Calculated properties

MoCoNi2(001) slab (space group Cmcm, orthorhombic), slab thickness = 4.1 Å / PBEsol+DMFT / highest long-lived on-site d-electron moment in the paramagnetic (PM) phase 0.215 μ_B / instantaneous d-shell moment (maximum over sites) 1.829 μ_B / mass enhancement factor 1.385
α-vanadium(V) oxide (space group Pmmn, orthorhombic), Ni substitutional on vanadium, 1 in every 8 substituted / PBEsol+DMFT (remark: doubtful: differences from other cells or methods may come from unequal k-meshes, smearings or other settings) / highest long-lived on-site d-electron moment in the paramagnetic (PM) phase 0.111 μ_B / instantaneous d-shell moment (maximum over sites) 1.216 μ_B
MnRh2Ga (space group Fm-3m) / PBEsol+DMFT / highest long-lived on-site d-electron moment in the paramagnetic (PM) phase 3.895 μ_B / instantaneous d-shell moment (maximum over sites) 4.013 μ_B
MnZnSnSe4 (space group Imma) / PBEsol+DMFT / highest long-lived on-site d-electron moment in the paramagnetic (PM) phase 4.460 μ_B / instantaneous d-shell moment (maximum over sites) 4.506 μ_B
SrCoZnP (space group P4/nmm, tetragonal), neutral P vacancy defect, 32-atom simulation cell / PBEsol+DMFT / highest long-lived on-site d-electron moment in the paramagnetic (PM) phase 0.224 μ_B / instantaneous d-shell moment (maximum over sites) 1.390 μ_B
CrNiP (space group Pnma), (001) surface, 10.0 Å film / PBEsol+DMFT (remark: not the ground state) / highest long-lived on-site d-electron moment in the paramagnetic (PM) phase 3.546 μ_B / instantaneous d-shell moment (maximum over sites) 3.771 μ_B
Mg3MoO6 (space group R-3), neutral Mg interstitial, 40-atom cell / PBEsol+DMFT / highest long-lived on-site d-electron moment in the paramagnetic (PM) phase 0.844 μ_B / instantaneous d-shell moment (maximum over sites) 1.621 μ_B
Rh7Co (space group Fm-3m, cubic) / PBEsol+DMFT (remark: not the ground state) / highest long-lived on-site d-electron moment in the paramagnetic (PM) phase 1.086 μ_B / instantaneous d-shell moment (maximum over sites) 1.751 μ_B
rock-salt chromium mononitride (space group Fm-3m, cubic) / PBEsol+DMFT (remark: not the ground state) / highest long-lived on-site d-electron moment in the paramagnetic (PM) phase 2.781 μ_B / instantaneous d-shell moment (maximum over sites) 3.002 μ_B
TiMnRh2(110) slab (space group P4/mmm, tetragonal), slab thickness = 6.5 Å / PBEsol+DMFT / highest long-lived on-site d-electron moment in the paramagnetic (PM) phase 4.048 μ_B / instantaneous d-shell moment (maximum over sites) 4.134 μ_B
Ta4Nb3N7 (space group P-6m2) / PBEsol+DMFT / highest long-lived on-site d-electron moment in the paramagnetic (PM) phase 0.060 μ_B / instantaneous d-shell moment (maximum over sites) 1.574 μ_B
PtNiO2(11-20) slab (space group R-3m, rhombohedral), slab thickness = 7.1 Å / PBEsol+DMFT (remark: not the ground state) / highest long-lived on-site d-electron moment in the paramagnetic (PM) phase 1.756 μ_B / instantaneous d-shell moment (maximum over sites) 1.844 μ_B
ordered Hf0.5Ti1.5CN (space group R-3m, rhombohedral), neutral Ti vacancy defect (next to 3 C and 3 N), 32-atom simulation cell / PBEsol+DMFT / highest long-lived on-site d-electron moment in the paramagnetic (PM) phase 0.101 μ_B / instantaneous d-shell moment (maximum over sites) 1.469 μ_B
CaNi2O5 (space group Pmmn), Cu substituting for Ni, 1 in 8 / PBEsol+DMFT / highest long-lived on-site d-electron moment in the paramagnetic (PM) phase 1.020 μ_B / instantaneous d-shell moment (maximum over sites) 1.457 μ_B
Sr2FeAlO6 (space group P4/mmm) / PBEsol+DMFT / highest long-lived on-site d-electron moment in the paramagnetic (PM) phase 2.981 μ_B / instantaneous d-shell moment (maximum over sites) 3.236 μ_B
Fe4CoAl2(0001) slab (space group R-3m, rhombohedral), slab thickness = 5.8 Å / PBEsol+DMFT / highest long-lived on-site d-electron moment in the paramagnetic (PM) phase 2.461 μ_B / instantaneous d-shell moment (maximum over sites) 2.701 μ_B
La3NiAlS7 (space group P63, hexagonal) / PBEsol+DMFT (remark: not the ground state) / highest long-lived on-site d-electron moment in the paramagnetic (PM) phase 1.759 μ_B / instantaneous d-shell moment (maximum over sites) 1.839 μ_B
PtPd8Sn2, (001)-cut slab, thickness: approx. 12 Å, indexing: ordered cell, substitution: Au for outermost Pd / PBEsol+DMFT / highest long-lived on-site d-electron moment in the paramagnetic (PM) phase 0.012 μ_B / instantaneous d-shell moment (maximum over sites) 0.678 μ_B / mass enhancement factor 1.018
Y3ScO6 (space group R-3, rhombohedral), vanadium substitutional on Y, 1 in every 12 substituted / PBEsol+DMFT / highest long-lived on-site d-electron moment in the paramagnetic (PM) phase 1.965 μ_B / instantaneous d-shell moment (maximum over sites) 2.143 μ_B
CrTi2Te4(110) slab (space group C2/m, monoclinic), slab thickness = 10.8 Å / PBEsol+DMFT / highest long-lived on-site d-electron moment in the paramagnetic (PM) phase 4.098 μ_B / instantaneous d-shell moment (maximum over sites) 4.214 μ_B
La2FeZnC (space group P4/mmm, tetragonal) / PBEsol+DMFT / highest long-lived on-site d-electron moment in the paramagnetic (PM) phase 0.578 μ_B / instantaneous d-shell moment (maximum over sites) 1.892 μ_B
IrCo4Ag3(11-20) slab (space group P3m1, trigonal), slab thickness = 4.0 Å / PBEsol+DMFT / highest long-lived on-site d-electron moment in the paramagnetic (PM) phase 1.657 μ_B / instantaneous d-shell moment (maximum over sites) 1.903 μ_B / mass enhancement factor 4.997
spinel manganese dioxide, neutral Mn vacancy defect, 24-atom simulation cell / PBEsol+DMFT (remark: not the ground state) / highest long-lived on-site d-electron moment in the paramagnetic (PM) phase 2.920 μ_B / instantaneous d-shell moment (maximum over sites) 3.142 μ_B
D019 Ti3In / PBEsol+DMFT / highest long-lived on-site d-electron moment in the paramagnetic (PM) phase 0.218 μ_B / instantaneous d-shell moment (maximum over sites) 1.687 μ_B